DFT results

With rev-vdW-DF2, we obtain for adsorbed SiH3SiH2 on the silicon-terminated (10-12) surface of NbSi2 already bearing 7.8 CH3O per square nanometer (1.53 nm² cell) (remark: this method missed its lab check on clean surfaces; the surface itself rearranges; an adsorbed state may be short-lived; the clean surface was searched harder than the layer) a ΔE_ads relative to the clean surface (positive = weaker adsorption) of 2.10 eV.

Calculations on the reaction H* + H* → H2(g) (recombinative desorption) at neighbouring atoms of two dimers in one row (Si-H and Si-H) on H-covered Si0.25Ge0.75(001)-2×1, strained to the lattice of Si (−3.0%) (2.36 nm² cell) with rev-vdW-DF2//r2SCAN+rVV10 (remark: not checked against measurements; one random arrangement of the alloy) yield an energy of reaction including desorption of the gaseous product of 2.27 eV, a reaction energy with the products still adsorbed of 2.20 eV and a desorption energy of the gaseous byproduct of 0.07 eV.

With RPBE//rev-vdW-DF2, we obtain for the reaction Ir(EtCp)(chd)* → Ir(cyclo[CH2CHCHCHCHCH])(EtCp)* + H* on Ir(211) precovered with 7.7 NH per nm² (1.82 nm² cell, chd: 1,3-cyclohexadiene) a transition-state level on the energy profile, with the gas-phase reactant as zero of 2.84 eV.

Calculations on an O atom (of a hydroxyl; neighbours Ga at 1.93 Å (which has 4 O), Zn at 2.13 Å (4 O), Zn at 2.19 Å (4 O); H at 0.993 Å; 0.99 Å from the defect) at interstitial H (charge +1; as a hydroxyl; nearest metals Zn at 2.4 Å, Ga at 2.5 Å, Zn at 2.6 Å, Ga at 2.6 Å and Zn at 2.8 Å) in amorphous Ga-Zn oxide (Ga:Zn = 1:5) with r2SCAN ΔSCF (remark: a learned potential made the glass; without the cell's charged background, about 0.2 eV higher per unit of positive charge) yield an EB(O 1s) − ⟨EB(O 1s, defect-free film)⟩ of 2.18 eV.

With r2SCAN+rVV10, we obtain for the reaction OH* + aniline → NHPh* + H2O (surface group's replacement) on hydroxylated hexagonal La2O3(0001) (10.0 OH nm⁻²) (1.20 nm² cell) (remark: not checked against measurements; a higher saddle may lie on the way; the barrier may be largely the molecule's release from another site; the product isn't quite the equation's; the saddle covers only part of the step; the saddle may be that of another motion) a transition-state energy relative to the separated reactants of -0.01 eV and a reverse activation energy from the adsorbed products of 0.20 eV.

With optB88-vdW//rev-vdW-DF2, we obtain for CH3CH2I* → CH2CH2I* + H* on Rh(111) precovered with 3.0 PF3/nm² (1.01 nm² cell) (remark: the same calculation in rev-vdW-DF2 missed its lab check on clean surfaces' barriers; further bonds break past the saddle) a forward barrier Ea,fwd, referenced to the adsorbed reactant of 1.02 eV and a TS energy shift, covered minus clean surface, gas-referenced of 0.67 eV.

Calculations on an O atom (bonded to 1 In, 1 Ga and 1 Zn; 2.63 Å from the defect) at interstitial H (charge -1; as H on metal; nearest metals In at 1.9 Å, Ga at 1.9 Å, Zn at 2.6 Å, Ga at 2.8 Å and Zn at 3.1 Å) in amorphous In-Ga-Zn oxide (In:Ga:Zn = 1:4:1) with HSE06 on r2SCAN geometries (remark: such values missed their lab check; a learned potential made the glass; usually not the lowest form at this charge; includes a lasting rearrangement of the glass) yield a ¹⁷O QCC (C_Q) of 3.69 MHz.

With HSE06, we obtain for a defect pair of Sn-site Al and Sn-site Al in rutile SnO2 in P4_2/mnm (charge -1, spin 1/2, about Cs symmetry, nucleus: Sn with 6 O at 2.04 to 2.21 Å, 2.21 Å from the atom with the most spin) a Voronoi spin population of the atom of -0.007 electrons, a s-projected spin magnetization within the atom's PAW sphere of -0.003 electrons, a spin-up minus spin-down p occupation in the atom's PAW sphere of -0.007 electrons, a d contribution to the site's PAW-sphere spin magnetisation of -0.002 electrons and a f-projected spin magnetization within the atom's PAW sphere of 0.001 electrons.

Calculations on a surface O atom (bonded to 2 Ga, and to Si of the adsorbate; 0.1 Å above the adsorbate-free surface's top heavy atom; O-Ga 1.90 to 2.23 Å, O-adsorbate Si 1.63 Å) beside reacted SiH(NMe2)3 (split into C4H12N2Si (on Ga and O), H (on Ga) and C2H6N (on Ga)) on clean β-Ga2O3(010) surface (coverage 0.73 per nm²) with HSE06 ΔSCF on r2SCAN+rVV10 geometries (remark: its lab check passed, but had no case like this; the surface is metastable, as it has a lower form; other products may be lower) yield a binding energy Eb of the oxygen 1s level with respect to the vacuum level of the surface without adsorbates (calibrated to one measured line) of 537.06 eV and a binding energy offset of the oxygen 1s photoemission peak from the substrate's own peak of 0.77 eV.

With TASK, we obtain for interstitial H near the interface of Si3N4 on GaN(1-100) (5.8 Å into the GaN from interface 2, bonded to 1 Ga + 1 N at charge +1, bonded to 3 Ga at charge -1) (remark: one site in one model; shallow levels aren't counted) a thermodynamically stable charge state for EF at the GaN valence band maximum of 1 e and a stable charge state for the Fermi level at the GaN conduction band minimum of -1 e.

With r2SCAN+rVV10, we obtain for CF adsorbed on the hydroxylated anatase TiO2 (001) surface (4.7 terminal OH nm⁻²) (coverage 0.78 per nm², reacted: split into CO (with O from the surface, unbound) and F (on Ti), 1 C-F bond opened) (remark: not checked against measurements; electrons probably enter the slab's conduction band, so it's sensitive to the cell and method; the real surface's reconstruction is left out; other products may be lower) an adsorption energy with surface reaction, referenced to the gas-phase molecule (exothermic negative) of -4.34 eV.

Calculations on an unsupported 4-cation-layer slab model of the rutile (P42/mnm) GeO2 (110) surface (2×1 cell, with 1 × (O added as a peroxide) on each face per 36 Å² cell) with r2SCAN+rVV10 (remark: not checked against measurements) yield a cation Bader charge averaged over cation layer 1 on both sides (layer 1 = outermost) of 2.50 e and a cation Bader charge averaged over cation layer 2 on both sides (layer 1 = outermost) of 2.58 e.

With HSE06 on r2SCAN geometries, we obtain for an O atom (bonded to 1 In and 2 Ga; 3.23 Å from the defect) at an O vacancy (charge +2; the missing O was bonded to 3 Ga; nearest metals Ga at 1.8 Å, Ga at 2.0 Å, Ga at 2.3 Å, Ga at 2.5 Å and Ga at 3.2 Å) in amorphous indium-gallium oxide (1:5 In:Ga) (remark: such values missed their lab check; a learned potential made the glass; includes a lasting rearrangement of the glass) a ¹⁷O QCC (C_Q) of 5.68 MHz.

With r2SCAN, we obtain for a Ge dangling bond (backed by two Ge and one O) near the interface of GeO2 on Ge(001) (0.9 Å into the Ge from interface 1, total charge 0, reaction: among the atoms of Ge-H + HCl, a step that breaks Ge-H and O-H and forms Ge-Cl and H-H) (remark: one path at one site in one model; not checked against measurements) an initial-state energy EIS referenced to the isolated neutral passivated dangling bond and HCl(g) of 0.33 eV.

Calculations on a P vacancy in GaP (charge +3) with r2SCAN yield a mean Bader charge per atom for 4 Ga atoms lying 2.9 Å from the defect center of 0.74 e and a mean Bader charge per atom for 12 P atoms lying 3.9 Å from the defect center of -0.78 e.

With r2SCAN on r2SCAN+rVV10 geometries, we obtain for an N atom (in a molecule with no bond to the surface; bonded to C and Mo; one of 2 alike) of intact adsorbed Mo(NtBu)2(NMe2)2 on hydroxylated α-Al2O3(0001) surface with 15.3 bridging OH groups per nm² (coverage 0.73 per nm²) a Bader atomic charge q(N) in the electronic ground state of -1.18 e, a QTAIM charge of N in the presence of the core hole, including the hole's charge of -1.10 e and a Bader electron gain ΔN of the adsorbate in response to core ionization (overestimates the transferred charge) of 0.06.

With one-shot HSE06 on r2SCAN+rVV10 orbitals and geometries, we obtain for a polar o-phase (Pca21) ZrO2 (111) film with 6 layers of metal ions and vacuum on both sides (polar axis c, with 1 × (OH⁻ added on the positive face and H⁺ added on the negative face), doped with 2 N for O and 1 O vacancy per 46 Å² cell, dopants in the outermost cation layer at the polarization's negative face) (remark: the same calculation in r2SCAN+rVV10 missed its lab check; includes a lasting rearrangement of the host; the doped film is only metastable with the dopants in the middle) an E_seg relative to the film center (negative favors segregation) of -0.621 eV per N.

With PBEsol, we obtain for the band of the Si-H stretch of SiH bonded to three Si (the lower in wavenumber of 2 such; one mode per cell) at the reacting site after the step SiH3CH3(g) → SiH3* + CH3* (at two bonded surface atoms (bare Si and bare Si)) on otherwise H-saturated Si(110) surface (1.3 nm² cell) (remark: the product may have lower forms) a harm. freq. of 2076 1/cm.

With harmonic transition-state theory on optB88-vdW//rev-vdW-DF2, we obtain for RuCl2(CO)3* → RuCl2(CO)2* + CO* on H-precovered, Al-terminated RuAl(100) (13.0 H/nm²) (1.07 nm² cell) (remark: the same calculation in rev-vdW-DF2 missed its lab check on clean surfaces' barriers; the layer rearranges into a higher form than its reference, and a lower one may exist; it may split as it lands; the barrier may be too high, as the path starts above the reactants' lowest state; may be too fast, as any rise to the separated fragments isn't counted) a log10 of the forward rate constant in s⁻¹ at 200 °C of 5.9, a log10 of the forward rate constant in s⁻¹ at 300 °C of 7.3 and a log10 of the forward rate constant in s⁻¹ at 400 °C of 8.2.

With r2SCAN+rVV10, we obtain for a surface F atom (bonded to Al; level with the adsorbate-free surface's top heavy atom; one of 5 alike) beside intact adsorbed WF6 on AlN(0001) with 75% F coverage relative to the top-layer Al sites (coverage 1.00 per nm²) (remark: the slab has an unscreened polarization field; a bond of the surface opens) an interatomic distance between bonded F and Al atoms of 1.65 angstrom.

Calculations on an In dangling bond (back-bonded to two P and one O) near the Al2O3/In-terminated InP(001) interface (0.4 Å into the InP from interface 2, the lower cation-terminated (001) face of InP against Al2O3, total charge +1, reaction: In-H + H in a bond of the channel → bare In + H2) with r2SCAN (remark: one path at one site in one model; the bonds that change differ from those named; the reactants have a lower arrangement; not checked against measurements) yield an EIS relative to isolated DB⁰ + H2(g) + h⁺ at the InP VBM of -0.48 eV.

Calculations on CH3C(CH3)NH/HfN(100) with mixed Hf/N termination with rev-vdW-DF2 (remark: this method missed its lab check on binding energies) yield an adsorption free energy in the harmonic approximation at 200 °C and 10 Pa of -0.46 eV, an adsorption free energy in the harmonic approximation at 300 °C and 10 Pa of -0.18 eV and an adsorption free energy in the harmonic approximation at 400 °C and 10 Pa of 0.09 eV.

With PBE0-D3(BJ)//ωB97X-D3(BJ), we obtain for the protolytic elimination of HF from SiF3NH2 + NH3 to form SiF2(NH2)2 in the gas phase (remark: the same calculation in ωB97M-V missed its lab check on activation energies) an activation enthalpy at 298 K relative to the separated reactants on the singlet surface of 74.3 kJ mol⁻¹.

Calculations on the reaction HI* → H* + I* on Ru(0001) precovered with 2.9 tmm per nm² (1.02 nm² cell, tmm: trimethylenemethane) with optB88-vdW//rev-vdW-DF2 (remark: not checked against measurements) yield a ΔE of reaction with adsorbates at infinite separation of -2.05 eV.

Calculations on Ni(EtCp)2 adsorbed on Al/Ni-terminated NiAl(110) precovered with 7.3 CH3 per nm² (1.64 nm² cell) with rev-vdW-DF2 (remark: this method missed its lab check on clean surfaces) yield an energy of adsorption (negative = exothermic) of -0.76 eV and a ΔE_ads relative to the clean surface (positive = weaker adsorption) of 0.28 eV.

With HSE06 on r2SCAN+rVV10 geometries, we obtain for 2H-MoS2 (P63/mmc) with a substitutional I_S density of 7.7×10²⁰ cm⁻³ (2.08% of the S sublattice) (bulk layered crystal, periodic array of neutral dopants, at the undoped r2SCAN+rVV10 lattice, no spin-orbit coupling) (remark: not checked against measurements; its carriers are neither clearly free nor bound) a theoretical average majority-spin in-gap impurity band energy relative to the VBM of 1.25 eV, a theoretical in-gap impurity band minimum above the VBM (majority spin) of 1.00 eV, a theoretical majority-spin in-gap impurity band maximum above the valence band edge of 1.32 eV, a fractional occupancy f of the majority-spin impurity band within the gap of 50 %, an I character of the majority-spin in-gap impurity band of 10 % and a fraction of the majority-spin in-gap impurity band localized on the nearest neighbors of I of 56 %.

With r2SCAN on HSE06 geometries, we obtain for a defect pair of Hf-site La and O-site F in HfO2 in Pca2_1 (charge +1, spin 1/2, on the O site with 3 Hf at a mean 2.10 Å, about C1 symmetry) (remark: a lower, rearranged state exists; the electron may be partly the host's own) a total spin population on the F atoms of 0.00 electrons, a total spin population on the Hf atoms of -0.02 electrons, a total spin population on the La atoms of 0.03 electrons and a total spin population on the O atoms of 0.99 electrons.

With HSE06, we obtain for Si-site Mn in zincblende SiGe (an ordered alloy, charge 0, spin 3/2, about C3v symmetry, nucleus: Si with 4 Ge at 2.40 to 2.41 Å, 3.92 Å from the atom with the most spin, mean of 6 alike) (remark: may be spin-contaminated; sensitive to the k-mesh; the isotropic part lacks core polarization) an eigenvalue of A(²⁹Si) closest to zero of -2.35 MHz, a ²⁹Si hyperfine parameter A2 (principal values ordered by magnitude) of -4.39 MHz and a ²⁹Si HF tensor principal value Aii (largest in magnitude) of -4.86 MHz.

With ωB97M-V/SMD//B3LYP-D4, we obtain for the fourth transition state in the aqueous cleavage of the Si-N bond of Si(NH2)3-NHSiH3 (a cluster model of silicon nitride) by HF with H3PO4 (3 further explicit waters, etchant at 1 mol/L, its parts already together, associative path; at this point: H transfer) a Si-N Wiberg bond order (bond to the leaving group) of 0.57 and an IAO charge on the leaving N of -1.07 e.

With r2SCAN+rVV10, we obtain for one H2 molecule in a-ZnSnO3 (at one cell's lowest site, centred 2.29 Å from the nearest atom of the undisturbed glass, closest contact H to O 2.16 Å, at rest) (remark: a learned potential made the glass; for the intact gas, which may also react with the glass; a lower site may be missing) a highest harmonic eigenfrequency of the guest with the glass immobilised of 4290 1/cm, a 2nd highest guest harmonic frequency in the frozen-host approximation of 710 1/cm, a harmonic wavenumber ν̃ of the 3rd highest guest mode in a rigid glass matrix of 560 1/cm, an ω_harm of the guest (4th highest mode, fixed host) of 510 1/cm, an ω_harm of the guest (5th highest mode, fixed host) of 410 1/cm and an ω_harm of the guest (6th highest mode, fixed host) of 340 1/cm.

Calculations on a single Rh atom adsorbed at an A-type, square-microfaceted step of Pd(111) with transition-state theory on RPBE with PBEsol's prefactor (remark: the same calculation in r2SCAN+rVV10 missed its lab check on barriers; the adatom is metastable, as it's lower once it enters or rearranges the surface; the slab's magnetism may be an artefact) yield a hopping rate per path along the step edge, at its foot, at 25 °C of 2200 s⁻¹, a hopping rate per path along the step edge, at its foot, at 100 °C of 160000 s⁻¹, a hopping rate per path along the step edge, at its foot, at 250 °C of 2.1e+07 s⁻¹ and a hopping rate per path along the step edge, at its foot, at 400 °C of 3.2e+08 s⁻¹.

Calculations on the band of the rock of NH2 bonded to Si (the 3rd highest in wavenumber of 3 such; one mode per cell) at the reacting site after the step N-H* + Hf(NMe2)4 → N-Hf(NMe2)3* + HNMe2 on β-Si3N4(0001) with 6.0 NH2/nm² and 6.0 NH/nm² (1.5 nm² cell) with PBEsol (remark: not checked against measurements; the product may have lower forms) yield an infrared band strength per cell for out-of-plane polarisation of 3.3 km/mol.